Computed values

When the reaction N-H* + Hf(NMe2)4 → N-Hf(NMe2)3* + HNMe2 (Hf(NMe2)4 = tetrakis(dimethylamido)hafnium) at a full inhibitor layer of 1,2,4-triazole (bound by triazole + NH2* → C2H2N3* + NH3; 3.4 per nm²) on amorphous Si3N4 with 4.3 NH2 and 4.3 NH per nm² (1.16 nm² cell, gas at 10 Pa) is calculated with transition-state theory on ωB97M-V//r2SCAN+rVV10 (remark: not checked against measurements; its edge-sharing tetrahedra may be unusually reactive; no saddle was found; one patch of a glass that a learned potential made; the products lie above the transition state; the slab has a lower form; with estimated vibrations), the log₁₀ of the net reaction rate per surface site (s⁻¹) at 150 °C, side reactions ignored is -3.8, the log₁₀ of the net reaction rate per surface site (s⁻¹) at 250 °C, side reactions ignored is -4.3 and the log₁₀ of the net reaction rate per surface site (s⁻¹) at 350 °C, side reactions ignored is -4.6.

When the reaction GaCl3(g) → GaCl2* + Cl* (dissociative adsorption; GaCl2 goes to the Ga atom and Cl to the As atom) at a threefold atom at the trench's edge and the dimer atom that it bears (bare Ga and bare As) on clean GaAs(001) with the β2(2×4) reconstruction (cell cross-section 2.55 nm² parallel to the surface) is calculated with RPBE//r2SCAN+rVV10 (remark: not checked against measurements; one fragment hasn't reached its own site; other bonds change too), the reaction energy from separated reactants to product is 0.99 eV.

We ran B2GP-PLYP-D3(BJ)//ωB97X-D3(BJ) on dissociative ionization of gaseous ScCl3(PH3) by electron impact to give ScCl3 + PH3⁺ + 2 e⁻ (remark: not checked against measurements) and found that its thermodynamic threshold energy at 0 K is 10.72 eV.

We ran DFT-LDA on yttrium- and gadolinium-doped Pca2_1 HfO2 with the two dopants on 3.12% and 3.12% of the cation sites respectively and 1.56% of the O sites vacant for charge compensation (zero stress, single Hf30YGdO63 SQS cell, homogeneous polarization switching with polar and spacer layers interchanged) (remark: not checked against measurements) and found that its E_reversed − E_initial (dopants fixed in place) is 18.1 meV per formula unit and its Ps along c (ΔP/2) is 51.3 μC cm⁻².

When the (31-44) twin boundary in hcp Zr is calculated with GGA-PBEsol (remark: the same calculation in r2SCAN missed its lab check; a lower structure may exist; may depend on the cell's size; the boundary is a wide layer), the γGB is 0.652 J/m2.

We ran rev-vdW-DF2 on an ordered monolayer of the phosphonic acid C2H7O3P (R-PO(OH)2 → RPO3H* + ½ H2, R = ethyl) on bare Cu(100) (3.94 molecules per nm², 1 per cell) (remark: this kind of calculation missed its lab check) and found that its z_max(molecules) − z_max(uncoated surface), excluding H atoms is 4.8 Å.

We ran detailed balance with unit sticking on RPBE//rev-vdW-DF2 on the RuOF/Ru(0001) adsorption system (remark: the same calculation in rev-vdW-DF2 missed its lab check on binding energies) and found that its log10 k_des(200 °C) in s⁻¹ is -23.5, its log10 k_des(300 °C) in s⁻¹ is -16.4 and its log10 k_des(400 °C) in s⁻¹ is -11.4.

When HF-adsorbed hydroxylated hexagonal La2O3(0001) (6.7 HF nm⁻², rearranged OH termination) (simulation cell with a 1.20 nm² cross-section parallel to the surface) is calculated with r2SCAN+rVV10 (remark: a rebuilt layer, which a real surface needn't reach; from a provisional projection), the avg. ICOHP (O–La back bonds, intact), before modification, surface O binding 1 added H is -3.19 eV and the post-modification mean ICOHP of surviving back bonds to La at surface O bonded to 1 added H is -2.03 eV.